* Mo2C (space group Pbcn, orthorhombic), one B atom captured by the Mo monovacancy, B with 1 C and 4 Mo neighbors: r²SCAN shortest B-C distance 1.74 Å, shortest B-Mo distance 2.15 Å, distance of B from the nearest ideal Mo site (a vacated one) 1.61 Å